Calculated properties

- orthorhombic TaNb₂VIr₄Ge₄ in Pmm2, No. 25, gap: HSE06: Meep, on r²SCAN with the gap of HSE06 reticle-induced offset in best focus between two pitches 6.3 nm, photomask dense-line image contrast 93.0 %
- hexagonal rhenium triboride in P6̄m2, No. 187, gap: HSE06: Meep, on r²SCAN reticle-induced offset in best focus between two pitches 6.2 nm, photomask dense-line image contrast 98.8 %
- hexagonal ThIrSn in P6̄2m, No. 189, gap: HSE06: Meep, on r²SCAN reticle-induced offset in best focus between two pitches 8.9 nm, photomask dense-line image contrast 92.4 %
- orthorhombic W₅Mo₄Re₃C₁₂ in Amm2, No. 38, gap: HSE06: Meep, on r²SCAN reticle-induced offset in best focus between two pitches 6.2 nm, photomask dense-line image contrast 97.8 %
- hexagonal Mo₂SiAs in P6̄m2, No. 187, gap: HSE06: Meep, on PBEsol reticle-induced offset in best focus between two pitches 5.1 nm, photomask dense-line image contrast 95.8 %
- CaIr4B4 in P42/n, gap: HSE06: Meep, on PBEsol reticle-induced offset in best focus between two pitches 6.3 nm, photomask dense-line image contrast 96.6 %
- tetragonal HgIn₄As₅ in I4̄, No. 82, gap: HSE06: Meep, on r²SCAN reticle-induced offset in best focus between two pitches 10.4 nm, photomask dense-line image contrast 92.5 %
- rhombohedral HfTaC₂ in R3̄m, No. 166, gap: HSE06: Meep, on PBEsol reticle-induced offset in best focus between two pitches 5.7 nm, photomask dense-line image contrast 96.2 %
- tetragonal LaOTe in P4/nmm, No. 129, gap: HSE06: Meep, on r²SCAN reticle-induced offset in best focus between two pitches 5.9 nm, photomask dense-line image contrast 97.8 %
- tetragonal HgIn₄P₅ in I4̄, No. 82, gap: HSE06: an index that was given by hand (remark: with an index that was given by hand) reticle-induced offset in best focus between two pitches 6.4 nm, thickness for OD 3 at 193 nm 50 nm, photomask dense-line image contrast 95.0 %, refractive index n of the film at 193 nm 1.85, film extinction coefficient at 193 nm 2.13
- tetragonal Pt₆InSn in P4/mmm, No. 123, gap: HSE06: Meep, on PBEsol reticle-induced offset in best focus between two pitches 5.8 nm, photomask dense-line image contrast 96.9 %
- rhombohedral TiTaO₂ in R3̄m, No. 166, gap: HSE06: Meep, on r²SCAN reticle-induced offset in best focus between two pitches 6.5 nm, photomask dense-line image contrast 97.4 %